With transition-state theory on optB88-vdW//r2SCAN+rVV10, we obtain for the reaction F* + HfCl4 → Cl* + HfFCl3 on a-Si3N4 (F: 4.3 nm⁻², NH: 4.3 nm⁻²) (in-plane cell area 1.16 nm², pressure of the gas 10 Pa) (remark: r2SCAN+rVV10 missed its lab check on sticking probabilities; its edge-sharing tetrahedra may be unusually reactive; one patch of a glass that a learned potential made; the slab has a lower form) a log10[k(250 °C)/s⁻¹] for the adsorbed precursor state reacting of 1.3.
Calculations on the reaction O-H* + RuO4 → O-RuO3(OH)* at a full inhibitor layer of butanoic acid (bound by nPrCOOH + OH* → C4H7O2* + H2O; 3.4 per nm²), less one molecule per cell, on amorphous SiO2 with 4.1 OH per nm² (1.45 nm² cell, gas at 10 Pa) with transition-state theory on rev-vdW-DF2//r2SCAN+rVV10 (remark: not checked against measurements; one patch of a glass that a learned potential made; the slab has a lower form; with estimated vibrations) yield a log10[k(250 °C)/s⁻¹] for the adsorbed precursor state reacting of 1.5.
Calculations on the reaction O-[C4H12NSi]* + HfCp(NMe2)3 → O-Hf(C5H5)(NMe2)2* + [C4H12NSi]NMe2 (HfCp(NMe2)3 = (cyclopentadienyl)tris(dimethylamido)hafnium) at a full inhibitor layer of bis(dimethylamino)dimethylsilane (bound by SiMe2(NMe2)2 + H* → SiC4H12N* + C2H7N; 1.7 per nm²) on amorphous HfO2 with 6.7 OH per nm² (1.19 nm² cell, gas at 10 Pa) with transition-state theory on rev-vdW-DF2//r2SCAN+rVV10 (remark: not checked against measurements; a higher saddle may lie on the way; an unconfirmed saddle; one patch of a glass that a learned potential made; other bonds change too; with estimated vibrations) yield a log10[k(250 °C)/s⁻¹] for the adsorbed precursor state reacting of -11.7.